| compound | space group | theory | remark | result |
|---|---|---|---|---|
| double perovskite La2NiRuO6 | - | r2SCAN+U shifted to the HSE06 gap | - | refractive index at 589 nm (at 15° from c) 2.27; refractive index at 589 nm (at 20° from a) 2.52; refractive index at 589 nm (along b) 3.26 |
| PdGe2Te4 | R-3m | r2SCAN+rVV10 | metallic, and in good metals electrons carry most of the heat | bulk over shear modulus 1.62; longitudinal sound speed 3.13 km/s; transverse sound speed 1.82 km/s; mean sound speed 2.02 km/s; Debye temperature 202 K; minimum lattice thermal conductivity 0.42 W/(m K) |
| La6Ir2PtAu3 | C2/m | r2SCAN meta-GGA | - | daylight through a 10 nm film 49 %; width of hyperbolic range 0.00 eV; mean interband ε2 from 800 to 2500 nm 27 |
| Hf2Pd9Cu | P4/mmm | r2SCAN meta-GGA | - | shear modulus 67.9 GPa; Young's modulus 181 GPa; Poisson ratio 0.33; density 12.5 g/cm³; hydrostatic bulk modulus 182 GPa; universal anisotropy index 1.1 |
| Cs2Ag2ZrTe4 | C222 | HSE06 hybrid DFT | - | calculated least direct gap 2.32 eV; calculated band gap with spin-orbit coupling 1.95 eV; calculated least direct gap with spin-orbit coupling 2.29 eV |
| Y2NbRh3 | R-3m | r2SCAN meta-GGA | - | elastic constant (C11) 239 GPa; elastic constant (C12) 76.0 GPa; elastic constant (C13) 105 GPa; elastic constant (C33) 295 GPa; elastic constant (C44) 36.7 GPa; elastic constant (C14) 4.9 GPa |
| CuS2O6F2 | P-1 | r2SCAN+U+rVV10 | - | other spins edge below the valence band top 0.13 eV; other spins edge above the conduction band bottom 3.69 eV |
| NiBrCl2 | P-1 | r2SCAN+U+rVV10 | - | site moments (Ni) 1.67 μB |
| Cs3AgTe2O8 | P-3m1 | r2SCAN meta-GGA | - | electrons per atom (filled shells, Cs 5p) 5.9; band centre from the valence band top (filled shells, Cs 5p) -6.31 eV; electrons per atom (filled shells, Ag 4d) 9.9; band centre from the valence band top (filled shells, Ag 4d) -0.90 eV; electrons per atom (filled shells, Te 5s) 0.7; band centre from the valence band top (filled shells, Te 5s) -8.51 eV |
| Ca5P3 | I4/mcm | r2SCAN+rVV10 | - | electrons outside the atoms per formula unit 0.41 |
| HfRh4Si2 | Pnma | r2SCAN meta-GGA | - | mean Bader charge (Hf) 1.85 e; mean Bader charge (Rh) -0.88 e; mean Bader charge (Si) 0.84 e |
| Y2CoGeO6 | P21/c | r2SCAN+U | - | energy above hull 0.0 meV/atom; density 6.08 g/cm³ |
| BaFe2F8 | C2 | HSE06 hybrid DFT | - | calculated least direct gap 5.23 eV |
| Li2PdH2 | I4/mmm | r2SCAN meta-GGA | - | mean Bader basin volume (Li) 3.4 Å³; mean Bader basin volume (Pd) 22.6 Å³; mean Bader basin volume (H) 9.7 Å³ |
| RbAgF3 | I4/mcm | r2SCAN meta-GGA | - | field gradient Vzz (Rb) -0.05 ×10²¹ V/m²; field gradient's asymmetry (Rb) 0.00; quadrupole coupling size (Rb) 0.172 MHz; highest NQR line (Rb) 0.086 MHz; field gradient Vzz (Ag) -4.82 ×10²¹ V/m²; field gradient's asymmetry (Ag) 0.60 |
| YZr3Al8 | R3m | r2SCAN meta-GGA | - | log moment slope with log volume 10.3; hydrostatic bulk modulus 110 GPa |
| ScHBr2 | P63/mmc | r2SCAN+rVV10 | - | nearest neighbours (Sc–H) 2.07 Å; nearest neighbours (Sc–Br) 2.77 Å |
| MoCo3Ni4 | I4/mmm | r2SCAN meta-GGA | - | net moment 0.86 μB per atom |
| C10H10Cl4CuN2S | P-1 | r2SCAN+rVV10 | - | mean Bader charge (N) -1.35 e; mean Bader charge (H) 0.22 e; mean Bader charge (Cu) 0.96 e; mean Bader charge (C) 0.19 e; mean Bader charge (S) 0.27 e; mean Bader charge (Cl) -0.65 e |
| CoO2 | Pnma | HSE06 hybrid DFT | - | calculated least direct gap 1.79 eV |
| Pd14InSb | P4/mmm | r2SCAN meta-GGA | - | colour CIELAB (L*) 83; colour CIELAB (a*) 2; colour CIELAB (b*) 4; colour CIELAB (C*) 4 |
| USe2Cl | Cmcm | r2SCAN+rVV10 | - | energy of formation -1.47 eV per atom |
| Li7MoO6 | P1 | r2SCAN+U | - | effective density of valence states at 300 K 7.2e+20 per cm³; distance to the next valence band of its spin 1.73 eV; distance to the valence top of the other spin 1.69 eV |
| Y2Ni | Pnma | r2SCAN meta-GGA | - | wavelength (dip in reflectance) 440 nm; reflectance (dip in reflectance) 43 % |